Simulation summary

Crystal  Symmetry  Functional  Remark  Energy relative to the composition-weighted average of Ca₃BN₃ and Zn₃BN₃ in their P4/mmm forms [meV atom⁻¹]
CaZn₅B₂N₆  I4/mmm  PBEsol  doubtful: it includes the strain energy of another functional's geometry  59.04